{"compound": "triclinic MoHgO4 (101)", "space_group": "P-1, #2", "method": "r²SCAN+U", "adsorption energy of NH3 at a cation site [eV]": -0.79}
{"compound": "tetragonal Ti2PtMgLi2O8 (001)", "space_group": "P4_32_12, #96", "system": "on: cation", "method": "r²SCAN", "adsorption energy of NH3 at a cation site [eV]": -1.93}
{"compound": "triclinic Ca2GaSbB4O12 (221)", "space_group": "P-1, #2", "system": "on: cation", "method": "r²SCAN", "adsorption energy of NH3 at a cation site [eV]": -1.83}
{"compound": "Sb2O5", "space_group": "C2/c", "system": "(110) surface, on: cation", "method": "r²SCAN", "adsorption energy of NH3 at a cation site [eV]": -1.88}
{"compound": "monoclinic ordered Hf0.5Ti0.5O2 (11-1)", "space_group": "P2/c, #13", "method": "r²SCAN", "adsorption energy of NH3 at a cation site [eV]": -1.53}
{"compound": "HgCrO4", "space_group": "Pnma", "system": "(100) surface", "method": "r²SCAN", "adsorption energy of NH3 at a cation site [eV]": -0.75}
{"compound": "tetragonal Ti2MnO6 (110)", "space_group": "P4_2/mnm, #136", "system": "on: cation, u: Mn 0", "method": "r²SCAN+U with 0 eV on Mn", "adsorption energy of NH3 at a cation site [eV]": -1.89}
{"compound": "monoclinic Ni3Ag2O6 (001)", "space_group": "C2/m, #12", "system": "on: cation", "method": "r²SCAN+U", "adsorption energy of NH3 at a cation site [eV]": -1.12}